Simulation summary

At the r2SCAN+rVV10 level, the reaction NH2N(CH3)2(g) → NH2* + N(CH3)2* (dissociative adsorption; NH2 goes to the N atom and N(CH3)2 to the Ga atom) at two top atoms that surface each other across a trough (bare Ga and bare N) on bare GaN(10-10) surface (1.32 nm² surface cell) shows a transition-state Bader charge of the reacting Ga atom of 1.72 e.